Calculated properties

PBE run on TiCrC2 (space group R-3m), (11-20) surface, 4.4 Å film (remark: doubtful) finished: near-Fermi-level density of states (DOS, window half-width ≈ 0.2 eV) = 0.575 states/eV per atom
HSE06@PBE run on MgZrO₃ (magnesium zirconate) (space group #161), (112̄0) face, 5.3 Å film finished: calculated lowest direct bandgap = 5.798 eV
PBEsol+D3 run on Li₂Zn₂AsP (space group #115) finished: cell volume per atom = 15.8 A^3/atom
r2SCAN run on Hf₂CSn MAX phase, point defect B_C, 1 in 8 finished: length of lattice vector a = 3.345 Å, c = 14.39 Å, mean dopant–neighbour distance over the 6 closest atoms = 2.312 Å, volumetric strain based on volume per atom = 0.854 %
PBE run on Sc₃In₂N₅ (space group #12) finished: cell volume per atom = 12.1 A^3/atom
r2SCAN run on YGa₄AlN₆ (space group #8), point defect V_Ga (q = 0) (site 2 of 2), 36-atom cell finished: mean outward NN displacement Δr around the defect = 0.099 Å, maximum change in position of a host atom = 0.197 Å
r2SCAN+D3(BJ) run on TaSnS₄ (space group #10), atomically thin sheet, 1 layer finished: cleavage energy E_cl = 0.34 J m⁻²
r2SCAN run on SnGe2N4 (space group P21/m), (010) surface, 8.0 Å film finished: specific surface energy = 1.93 J m⁻²
rev-vdW-DF2 run on hexagonal La2O3 (space group P-3m1), F substituting for O (4-fold site), 1 in 18 (remark: doubtful: it includes the strain energy of another functional's geometry) finished: energy of substitution = 1.02 eV
GLLB-SC run on Sn₂S₃Se (space group #6) finished: calculated energy gap = 1.46 eV
LDA run on HfTaPtSe₆, point defect S_Se (next to 1 Hf and 2 Ta) in a sheet, 1 in 18 finished: electron work function = 4.84 eV
PBE run on CdTiPAs (space group #160) finished: bulk modulus B_0 = 56 GPa
SevenNet-0 (machine-learned potential) run on In₆P₃Sb₂As (space group #8) (remark: without LO-TO splitting) finished: highest Γ-point phonon frequency = 286 1/cm
PBE+D3(BJ) run on monoclinic InGaO₃(100) slab, 6.4 Å film finished: valence band maximum below the vacuum level = 6.84 eV
r2SCAN+D3(BJ) run on MoReS₃Se (space group #6), atomically thin sheet, 3 layers finished: cleavage energy E_cl = 0.49 J m⁻²
PBEsol run on Ge₃Si(101̄0) slab (space group #186), 13.7 Å film, hydrogen-capped finished: slab thickness between the outermost non-H nuclei = 12.57 Å, minimum interatomic distance excluding H atoms = 2.390 Å